When an adlayer of NH2 on Al/Rh-terminated RhAl(110) (1.01 nm² cell) is calculated with rev-vdW-DF2 (remark: not checked against measurements; the surface itself rearranges), the mean formation energy per adsorbate (11.9 per nm², against NH3(g) and H2(g)) is -0.01 eV and the mean formation energy per adsorbate (13.8 per nm², against NH3(g) and H2(g)) is 0.09 eV.
We ran r2SCAN+rVV10 on pentanenitrile adsorbed on OH-terminated amorphous HfO₂ (6.7 OH nm⁻²) (1.19 nm² surface unit cell) (remark: one patch of a glass that a learned potential made) and found that its shortest distance from the molecule's N to the surface's Hf is 2.44 Å and its net Bader charge of the adsorbed molecule is 0.01 e.
We ran DFT-r2SCAN on a near-interface hydrogen interstitial in HfO₂/SiO₂/strained Si₀.₇₅Ge₀.₂₅(001) (lattice-matched in plane to Si) (in Si₀.₇₅Ge₀.₂₅, 0.4 Å from the lower Si₀.₇₅Ge₀.₂₅(001)/SiO₂ interface (no. 4), bonded to 2 Si for q = +1 and 1 Si for q = -1) (remark: one site in one model; the same calculation in HSE06 missed its lab check) and found that its transition level above valence band of Si0.75Ge0.25 (+1/-1) is 0.19 eV.
We ran DFT (LDA) on Pca21-phase HfO₂ in which Zr fills adjacent cation planes normal to b in turn, on 50% of the cation sites (Hf₁₆Zr₁₆O₆₄ simulation cell under stress-free conditions, homogeneous 180° switching with the roles of the ferroelectric and spacer layers reversed) (remark: not checked against measurements; another path to the same state is lower) and found that its switching barrier is 145.2 meV per formula unit.
When Zr6CoAs2 (P-62m) (r2SCAN structure) is calculated with r2SCAN + Boltzmann transport with a constant relaxation time (remark: this method missed its lab check on Hall coefficients for a constant mean free path; so anisotropic that a polycrystal's value can lie far from the mean), the ordinary weak-field Hall coefficient at 295 K (negative if electron-like) (field along a) is -1.56 ×10⁻¹⁰ m³/C, the ordinary weak-field Hall coefficient at 295 K (negative if electron-like) (field along c) is 4.40 ×10⁻¹⁰ m³/C and the ordinary weak-field Hall coefficient at 295 K (negative if electron-like) (averaged over directions) is 0.428 ×10⁻¹⁰ m³/C.
When the reaction CH3CH* + O* → CH2CH* + OH* on Ir(111) is calculated with harmonic transition-state theory on r2SCAN+rVV10//rev-vdW-DF2 (remark: the same calculation in rev-vdW-DF2 missed its lab check on barriers), the log10 of the forward rate constant in s⁻¹ (200 °C, per site at unit coverages) is 2.3, the log10 of the forward rate constant in s⁻¹ (300 °C, per site at unit coverages) is 4.1, the log10 of the forward rate constant in s⁻¹ (400 °C, per site at unit coverages) is 5.4 and the log10 of the backward rate constant in s⁻¹ (300 °C, per site at unit coverages) is 3.7.
When a single gas-phase pair of neutral Ne and Ba atoms (lowest-energy state found, separate α and β spatial orbitals) is calculated with scalar-relativistic r2SCAN, the expectation value of S² (2 Å apart) is 0.00, the expectation value of S² (2.2 Å apart) is 0.00, the expectation value of S² (2.4 Å apart) is 0.00, the expectation value of S² (2.6 Å apart) is 0.00, the expectation value of S² (2.8 Å apart) is 0.00 and the expectation value of S² (3 Å apart) is 0.00.
When the reaction C4H12NOSi* + H2 → C4H13NOSi + H* at a full inhibitor layer of bis(dimethylamino)dimethylsilane (bound by SiMe2(NMe2)2 + H* → SiC4H12N* + C2H7N; 2.3 per nm²) on monoclinic ZrO₂(1̄11), hydroxylated (4.5 bridging OH per nm²) (1.33 nm² surface unit cell) is calculated with HSE06-D3(BJ)//r2SCAN+rVV10 (remark: r2SCAN+rVV10 missed its lab check on layers' densities and losses), the reaction energy (from the separated reactants to the adsorbed products) is 1.44 eV.
When Li single atom on pristine 1T-phase SnS₂ monolayer, free-standing (where the adatom comes to rest) is calculated with r2SCAN+rVV10, the Bader charge of Li is 0.91 e and the shortest Li-S distance is 2.45 Å.
We ran DFT-r2SCAN on Mg on Si's site next to interstitial H in α-quartz SiO2 (P3221) (charge -1) (remark: such values missed their lab check) and found that its initial-state O 1s binding-energy shift from the perfect crystal (one atom 1.2 Å from the defect's centre) is -0.18 eV, its initial-state O 1s binding-energy shift from the perfect crystal (one atom 1.6 Å from the defect's centre) is -2.74 eV, its initial-state O 1s binding-energy shift from the perfect crystal (one atom 2.5 Å from the defect's centre) is -2.98 eV, its initial-state O 1s binding-energy shift from the perfect crystal (one atom 2.6 Å from the defect's centre) is -3.02 eV, its initial-state Si 2p binding-energy shift from the perfect crystal (one atom 2.7 Å from the defect's centre) is -0.51 eV and its initial-state Si 2p binding-energy shift from the perfect crystal (one atom 2.9 Å from the defect's centre) is -1.67 eV.
When the reaction HfCp(NMe2)3 → C11H22HfN3* + H* (by C-H scission; HfCp(NMe2)3 = (cyclopentadienyl)tris(dimethylamido)hafnium) at a full inhibitor layer of pyrrole (bound by pyrrole → C4H4N* + ½ H2; 4.0 per nm²), less one molecule per cell, on bare (111) face of copper (1.48 nm² surface unit cell) is calculated with rev-vdW-DF2//r2SCAN+rVV10 (remark: not checked against measurements; a product has no bond to the surface, and might desorb), the reaction energy (from the separated reactants to the adsorbed products) is -0.48 eV.
When Mg-Zr co-doped wurtzite AlN with 4.17% Mg and 4.17% Zr on the cation sites (zero stress, single Al₄₄Mg₂Zr₂N₄₈ SQS, homogeneous polarization switching via the nonpolar h-BN-like phase) is calculated with r2SCAN+rVV10, the volume per cation site (at the transition state) is 20.16 Å³, the c/a ratio (at the transition state) is 1.302 and the calculated band gap (at the transition state) is 3.09 eV.
When one additional Cl atom incorporated in an amorphous WN matrix (lowest-energy site, averaged over cells) is calculated with DFT-r2SCAN (remark: a most stable site has a host atom moved to another place, and a lower one may have been missed; a learned potential made the glass), the distance from Cl to the nearest host atom is 2.42 Å and the coordination number of Cl is 5.
When Mo solute in Os (P6₃/mmc, hexagonal) is calculated with DFT-r2SCAN (remark: this method missed its lab check on differences between solutes), the equilibrium activation energy of diffusion by vacancies, from its most stable site is 6.48 eV.
We ran RPBE//r2SCAN+rVV10 on Ge(100) slab with HBr uptake of 4.7 molecules per square nanometre, built from the bare p(2×2) surface with buckled dimers (surface unit cell of 1.28 nm²) (remark: a rebuilt layer, which a real surface needn't reach; r2SCAN+rVV10 missed its lab check on level shifts) and found that its shift of the vacuum level from the unmodified surface (against the potential deep in the slab) is 0.90 eV.
When the aqueous cleavage of the Si-H bond of Si(SiH3)(CH3)(OH)-H (a cluster model of silicon with carbon) by OH⁻ (3 additional explicit water molecules, 1 M etchant, associative mechanism) is calculated with ωB97M-V/C-PCM//B3LYP-D4 (remark: this method missed its lab check; the change with temperature is unreliable), the log10 of the Eyring rate per bond in s⁻¹ (80 °C, 1 mol/L of etchant) is 4.9.